| Compound | Symmetry | Method | Calculated bandgap energy [eV] |
|---|---|---|---|
| ordered Hf0.75Ti1.25C | R3m | r2SCAN meta-GGA | 0.00 |
| La2Ru2Si2O | P-4m2 | DFT (PBEsol) | 0.00 |
| Ca2Hf3O8 | C2/m | HSE06 hybrid DFT | 5.82 |
| calcium tetrafluoroborate (Ca(BF4)2) | P4/nnc | HSE06 hybrid DFT | 10.52 |
| LaY2BiTa2O12 | P2/c | DD-RSH-CAM with spin-orbit coupling | 4.04 |
| ZnIn2SnP4 | I-42m | r2SCAN meta-GGA | 1.07 |
| Ca2MgP2 | Cmc21 | GW (G₀W₀@r2SCAN) | 2.63 |
| WTe3O12 | R-3 | DD-RSH-CAM with spin-orbit coupling | 4.98 |
| Cd3InNS3 | Pmn21 | HSE06 hybrid DFT | 1.67 |
| TiV | Pm-3m | r2SCAN meta-GGA | 0.00 |
| BeGa5SiBAs8 | P-42m | r2SCAN meta-GGA | 0.79 |
| NaMgZnAlS4 | I-4 | r2SCAN meta-GGA | 3.57 |